{"compound": "hexagonal Mn₃Sn(0001) surface", "space_group": "P6₃/mmc, no. 194", "system": "t_film = 6.4 Å", "method": "DFT (LDA)", "density of states N(E) averaged over approximately E_F ± 0.2 eV [states/eV per atom]": 1.550, "spin polarization P close to the Fermi level [%]": 14.38, "largest local magnetic moment (spin contribution) [μB]": 2.106}
{"compound": "BaTaNO2", "space_group": "Imma", "method": "SCAN", "remark": "doubtful: it includes the strain energy of another functional's geometry", "formation energy per atom [eV/atom]": -2.67}
{"compound": "tetragonal TiCu₅In₂", "space_group": "P4/mmm, no. 123", "system": "neutral missing Cu atom (8-fold site), 32-atom cell, chemical potentials of the pure elements", "method": "DFT (PBEsol)", "energy of formation [eV]": 0.53}
{"compound": "trigonal CdHg₂Zn₃Te₆", "space_group": "P31m, no. 157", "method": "TASK", "hole effective mass (harmonic mean over directions) [m_e]": 0.258}
{"compound": "Zr3GeO", "space_group": "Cmcm", "system": "(100) surface, 5.3 Å film", "method": "hybrid DFT (HSE06)", "remark": "doubtful: it includes the strain energy of another functional's geometry", "surface energy γ [J/m2]": 1.88}
{"compound": "hexagonal Ta₂W₂MoN₅", "space_group": "P-6m2, no. 187", "system": "Hf substituting for Ta, 1 in every 8 substituted", "method": "DFT (r2SCAN)", "remark": "doubtful: the cells may differ in a second way, such as a distortion that only some of them made, so their differences needn't come from the stated change", "c-axis length [Å]": 14.48, "atomic volume change ΔΩ/Ω_0 [%]": 0.826}
{"compound": "Ni₂SnSb", "system": "(010)-oriented slab, with a thickness of about 10 Å, orientation given in the ordered crystal's own axes", "method": "hybrid DFT (HSE06)", "WF [eV]": 4.55}
{"compound": "BaPbZr2O6", "space_group": "Imm2", "method": "DFT (r2SCAN)", "atomic volume [Å^3/atom]": 14.8}
{"compound": "orthorhombic InGa₅Sb₃As₃", "space_group": "Pmm2, no. 25", "method": "DFT (PBEsol)", "formation energy per atom [eV/atom]": -0.17}
{"compound": "Zr4CoRu3Si4", "space_group": "P-1", "method": "hybrid DFT (HSE06)", "remark": "doubtful: it includes the strain energy of another functional's geometry", "ΔH_mix relative to ZrCoSi (Cmcm) and ZrRuSi (Cmcm) [meV/atom]": -5.017}
{"compound": "orthorhombic PtCuAl₆", "space_group": "Pmmm, no. 47", "system": "Cd substituting for Al (site 1 of 3), 1 in every 24 substituted", "method": "DFT (PBEsol)", "density of states N(E) averaged over approximately E_F ± 0.4 eV [states/eV per atom]": 0.377}
{"compound": "NiAs-type MgTe", "space_group": "P6₃/mmc, no. 194", "system": "Ta substituting for Mg, 1 in every 36 substituted", "method": "AM05", "remark": "doubtful: it includes the strain energy of another functional's geometry", "energy of substitution [eV]": 3.17}